Computed values

## Pb3SnS3Se (R3m), (11-20) surface plane, 10.4 Å slab
DFT-r2SCAN results
remark: doubtful: the cell's symmetry or starting geometry may have kept it from a lower structure
γ_surf: 0.35 J m-2

## Ni3Sb (I4/mmm), (100) surface plane, 5.5 Å slab
DFT-HSE06 results
remark: doubtful: it includes the strain energy of another functional's geometry
γ_surf: 1.79 J m-2

## HfV6Sn6 (P6/mmm), (10-11) surface plane, 8.3 Å slab
DFT-r2SCAN results
γ_surf: 1.47 J m-2

## CuPtSb (Cmce), (001) surface plane, 12.9 Å slab
DFT-r2SCAN results
γ_surf: 1.30 J m-2

## Ga4NAs2Sb (I-42m), (100) surface, 11.0 Å film
PET-OMat-S+D3(BJ) (machine-learned potential) results
γ_surf: 1.04 J m-2

## ordered Rb0.6Li0.4I (Immm), (010) surface plane, 6.1 Å slab
PET-OMAD-S (machine-learned potential) results
γ_surf: 0.09 J m-2

## Ti3Se4 (C2/m), (110) surface, 13.3 Å film
optB88-vdW results
remark: doubtful: it includes the strain energy of another functional's geometry
γ_surf: 0.91 J m-2

## Ru3CuAl6 (Amm2), (010) surface plane, 4.3 Å slab
DFT-HSE06 results
remark: doubtful: it includes the strain energy of another functional's geometry
γ_surf: 1.87 J m-2